Task: estimate the r2SCAN+rVV10 result for manganese iron bromide (Mn$_2$FeBr$_6$) in Pnnm.
Answer: net magnetic moment μ 0.00 μB per atom

Q: What does r2SCAN meta-GGA give for sodium osmium fluoride (Na$_2$OsF$_7$) in P$\bar{3}$?
A: The density is 3.81 g cm⁻³, the decomposition energy ΔE$_d$ (compound minus competing phases) is 36 meV per atom and the cohesion energy is 4.08 eV/atom.